Computed values

* diamond-cubic Ge, complex of C at a substitutional site and N at a substitutional site, at the measured lattice, charge -2, spin 1/2, about C1 symmetry, nucleus: Ge with 3 Ge at 2.49 to 2.54 Å, 3.22 Å from the atom with the most spin: HSE06 (remark: probably depends on the cell's size; rough, as it's sensitive to the k-mesh; the isotropic part lacks core polarization) isotropic component of the germanium-73 hyperfine tensor -145 MHz, ⁷³Ge axial hyperfine parameter b (defined by A∥ = a + 2b) -5.32 MHz